Q: What does DFT-r2SCAN give for Li2PbMnCl6 (space group P-1) (spins up-up-down)?
A: The maximum local spin moment is 4.440 μ_B and the relative total energy (ferromagnetic start = 0) is -1.236 meV per Mn atom.

Q: What does optPBE-vdW give for RuKO3 (space group P2_1/c) (ε_biax = +1% in the (001) plane)?
A: The maximum local spin moment is 0.612 μ_B.

Task: estimate the DFT-r2SCAN result for SnNiCu2O4 (space group P2/m) (90° spin spiral).
Answer: maximum local spin moment 1.633 μ_B and magnetic energy difference E − E(FM start) -2.785 meV per Ni atom

Q: What does r2SCAN+rVV10 give for MnS2 (space group P63mc) (spins parallel)?
A: The maximum local spin moment is 3.168 μ_B.
As measured, MnS2 (Pa-3) has an ordered moment of 5 μB (for Mn, 4.2 K).

Task: estimate the DFT (LDA) result for ZnFe6Si (space group R-3m).
Answer: maximum local spin moment 2.410 μ_B

Q: What does DFT-PBEsol give for MnAgCuCa2O2S2 (space group I-4m2) (remark: doubtful)?
A: The maximum local spin moment is 3.523 μ_B.

Q: What does DFT-HSE06 give for SmKO2 (space group R-3m) (+0.75% strain applied along the [11-20] axis)?
A: The maximum local spin moment is 4.913 μ_B.

Q: What does r2SCAN+rVV10 give for BaIrPtO6 (space group P312) (+0.5% biaxial strain in the (0001) plane)?
A: The maximum local spin moment is 1.375 μ_B.